{"formula": "cinnabar-type HgSe", "sg": "P3121", "case": "interstitial H", "xc": "the study of a defect (r2SCAN+rVV10, against HSE06's band edges)", "energy of formation of the defect with the Fermi energy at the gap centre, in the growth limit that favours it [eV]": 1.20}
{"formula": "Tm2SiO5", "sg": "P21/c", "case": "interstitial He", "xc": "the study of a defect (r2SCAN, against HSE06's band edges)", "energy of formation of the defect with the Fermi energy at the gap centre, in the growth limit that favours it [eV]": 1.16, "interstitial formation energy at mid-gap (elemental reference) [eV]": 1.16}